We ran PBEsol on the band of the O-H stretch of hydrogen-bonded OH bonded to Si (the 2nd highest in wavenumber of 3 such; one mode per cell) at the reacting site after the step O-H* + SiMe3(NMe2) → O-SiMe2(NMe2)* + CH4 on amorphous SiO2 with 4.1 OH per nm² (1.5 nm² cell) (remark: one small patch, and a learned potential made the glass; the product may have lower forms) and found that its average length of the stretching bonds is 1.011 Å.